r²SCAN + transition-state theory with a kT/h prefactor predicts that a Ga dangling bond with two As and one O back-bond near the Al$_2$O$_3$/cation-terminated In$_{0.5}$Ga$_{0.5}$As(001) interface (0.5 Å into the In0.5Ga0.5As from interface 2, the lower cation-terminated (001) face of In0.5Ga0.5As against Al2O3, total charge 0, reaction: among the atoms of Ga-H + H′2, a step that breaks In-H and H-H and forms Ga-H, In-O and H-H) (remark: one path at one site in one model; a more direct path may be much lower; the reactants have a lower arrangement; not checked against measurements) has a log₁₀ of the forward reaction rate (s⁻¹) including zero-point energy at 125 °C of 10.0 and a log₁₀ of the forward reaction rate (s⁻¹) including zero-point energy at 400 °C of 11.4.
r²SCAN ΔSCF on r²SCAN+rVV10 geometries gives a surface O atom (bonded to 3 Hf, and to Mg of the adsorbate; 0.6 Å below the adsorbate-free surface's top heavy atom; one of 2 alike) beside intact adsorbed MgCp2 on clean m-HfO$_2$($\bar{1}$11) (adsorbate coverage of 0.76 per nm²) (remark: its lab check passed, but had no case like this; partly dissociated, with a bond stretched by over 18%) an E$_B$(O 1s) (adsorbate-free surface E$_{vac}$ = 0, calibrated to one experimental line) of 535.14 eV, a ΔE$_B$(O 1s) relative to the substrate line of -0.34 eV, an initial-state contribution to the substrate-referenced oxygen 1s binding-energy shift of -0.35 eV and an O 1s core-level shift from the substrate line (final-state part only) of 0.01 eV.
r²SCAN+rVV10 predicts that a short-circuited CoSi$_2$(001)/Hf$_{0.5}$Zr$_{0.5}$O$_2$(001)/CoSi$_2$(001) capacitor with a ferroelectric Pca2_1 film and Si-terminated electrodes (8 cation planes thick, ordered alloy, fluorite-type CoSi2 strained to fit the film, abrupt single-domain model, polarization counted from cubic fluorite, with 1/2 O removed and 1/2 F added for each outermost cation at its top interface, polarized toward the top interface) (remark: not checked against measurements) has an average out-of-plane polar displacement of cations relative to anions in the bulk of 0.29 Å.
r2SCAN gives tetragonal TiAl (P4/mmm, tetragonal) (CuAu-type (L1₀) structure) a net Bader atomic charge of Ti, site with 4 Ti plus 8 Al nearest neighbors of 0.73 e and a net Bader atomic charge of Al, site with 4 Al plus 8 Ti nearest neighbors of -0.73 e.
RPBE//rev-vdW-DF2 predicts that SiH3 adsorbed on Si-terminated MnP-type RhSi(011) (axes b < a < c) precovered with 4.4 CH2CHCH2 per nm² (1.58 nm² cell) (remark: the same calculation in rev-vdW-DF2 missed its lab check on clean surfaces) has an E$_f$ (vs. SiH$_4$(g), H$_2$(g)) of 0.27 eV.
HISS gives Cu_In defect near the interface between amorphous HfO$_2$ and the amorphous In$_3$GaZn$_2$O$_8$ beneath it (d = 0.6 Å from interface 2 into a-In$_3$GaZn$_2$O$_8$, local coordination 6 × O) (remark: one site in one model; includes a wider rearrangement of the stack; involves a charge at which the stack's own anions bond to each other; not converged with the cell's size; a broken-symmetry spin state) an effective U for charge state +1 of 0.36 eV.
r²SCAN+rVV10 gives a vacuum-separated Hf$_{0.5}$Zr$_{0.5}$O$_2$ ($\bar{1}$11) slab containing 6 cation layers and constructed from the monoclinic structure (space group P21/c) (Hf/Zr alternating plane by plane, clean surfaces, 2 substitutional Ga at Hf sites with 1 O vacancy in a 44 Å² lateral cell, dopants in the second cation layer from the surface) (remark: not checked against measurements; includes a move of the O vacancy to the surface) a solution energy per Ga, taking up β-Ga$_2$O$_3$ and giving off monoclinic HfO$_2$ of 0.998 eV per Ga and a doping-induced change in the vacuum level difference (dopant-side surface minus opposite surface) of -0.05 eV.
r²SCAN on HSE06 geometries gives a S-on-O substitution (S$_\text{O}$) in HfZrO$_4$ (Pc, monoclinic) (polar orthorhombic phase, Hf and Zr in alternate (001) planes, charge -1, spin 1/2, on the O site with 1 Hf and 2 Zr at a mean 2.11 Å, about C1 symmetry, nucleus: Zr with 7 O at 2.01 to 2.34 Å, 3.83 Å from the atom with the most spin) (remark: hardly checked against measurements for such a metal; much of the isotropic part may be the PAW potential's error; the isotropic part is numerically unsure by about 3 MHz; the orbital term is left out, and may be large; the isotropic part lacks core polarization; in a test radical the isotropic part was over 25% off the all-electron value) a ⁹¹Zr isotropic hyperfine coupling constant of 5.11 MHz.
LAK with a full core hole on r²SCAN geometries gives an O atom (neighbours Ga at 1.86 Å (which has 4 O), In at 2.09 Å (5 O), Ga at 2.12 Å (5 O), In at 2.26 Å (6 O)) in amorphous In-Ga mixed oxide with a molar In-to-Ga ratio of 1:2 (quenched sample no. 4, free of defects, convolved with a 1 eV broadening function, energies calibrated on the observed peak of ZnO) (remark: such values missed their lab check; a learned potential made the glass) a photon energy at which the O K-edge absorption cross section first reaches 0.25 Mb of 532.13 eV, an O K-edge XAS intensity-weighted average energy (IWAE, 528–548 eV) of 538.81 eV, an energy of the 1st of 4 peaks in the oxygen K-edge X-ray absorption spectrum of 533.5 eV, an energy of the 2nd of 4 peaks in the O K-edge XANES of 536.7 eV, an energy position of peak 3 of 4 in the O K-edge absorption spectrum of 539.7 eV and a position of the 4th of 4 absorption peaks at the O K edge of 546.4 eV.
r2SCAN gives an O atom (bonded to 1 In, 1 Ga and 2 Zn; 2.75 Å from the defect) at an O vacancy (charge +2; the missing O was bonded to 2 In and 1 Zn; nearest metals In at 2.3 Å, In at 2.5 Å, Zn at 2.8 Å, Ga at 2.9 Å and Ga at 3.0 Å) in amorphous multicomponent oxide with In, Ga and Zn cations in a mole ratio of 2:1:3 (remark: not checked against measurements; a learned potential made the glass; without the cell's charged background, about 0.2 eV higher per unit of positive charge; with the core hole its sign may differ) a ΔE$_B$(O 1s, initial state) with respect to the pristine-film O average of 0.53 eV and an O 1s binding energy shift in the initial-state approximation, relative to the same atom without the defect of 0.17 eV.
HISS gives interstitial O in amorphous In-Ga-Zn oxide (In:Ga:Zn = 4:2:3) (at a site where it rests at charge 0 as a peroxide ion, with O bonded to Zn at 1.91 Å, In at 2.18 Å, and O bonded to In at 2.22 Å, In at 2.28 Å, In at 2.31 Å) (remark: a learned potential made the glass; not checked against measurements, and a related check on crystals missed; a single hole may be bound too weakly; one site in one model; a lower form of another sort isn't counted) an effective correlation energy U of -0.75 eV.
r²SCAN+rVV10 gives the Ti adatom on freestanding monolayer 2H-WSe$_2$ under 4% biaxial tensile strain (remark: such values missed their lab check) a (2+/1+) double donor level above the valence band of -0.22 eV, a (2+/1+) double donor level below the conduction band of 1.34 eV and an ε(+2/+1) vs. vacuum of -5.62 eV.
RPBE on r²SCAN geometries gives a Mn-on-Al substitution (Mn$_\text{Al}$) in hexagonal Ti$_2$AlN (P6$_3$/mmc, hexagonal) (remark: not checked against measurements) a solution energy of Mn relative to bulk Mn and bulk Al of 1.12 eV.
r²SCAN + transition-state theory predicts that interstitial H in amorphous In-Sn oxide (In:Sn = 9:1) (153-atom sample no. 2) (remark: a learned potential made the glass; the activation energy is too high, to judge by measurements on In-Ga-Zn oxides) has an activation energy of the defect's diffusivity at charge +1, 100 to 400 °C of 1.05 eV and a common logarithm of the pre-exponential diffusion constant D₀ in cm² s⁻¹, charge state +1, 100 to 400 °C of -2.0.
r²SCAN+rVV10 predicts that a vacuum-separated ZrO$_2$ ($\bar{1}$11) slab containing 6 cation layers and constructed from the monoclinic structure (space group P21/c) (2 Zr of the outermost cation layer replaced by Sm, with 1 O vacancy, per 44 Å² cell, no adsorbates) (remark: not checked against measurements; the k-mesh can miss a band edge; 4f levels left out) has an ionization energy (IE) on the side nearer the dopant atoms of 5.68 eV, an ionization energy I of the face farther from the dopants of 6.85 eV, an EA (surface nearest the dopants) of 1.79 eV, an electron affinity of the far surface of 2.96 eV and a theoretical bandgap energy (counting any surface states) of 3.89 eV.
binary-encounter-Bethe (BEB) theory on G0W0 levels//ωB97X-D3(BJ) gives gaseous CaBr (name: calcium monobromide) (remark: not checked against measurements) an electron energy at the ionization cross section maximum of 43 eV.